{"formula": "hexagonal Zr4AuGaN2(11-20) slab", "sg": "P-6m2, #187", "case": "8.1 Å thick film", "xc": "DFT-r2SCAN", "density of states within about 0.2 eV of the Fermi energy [states/eV per atom]": 0.580}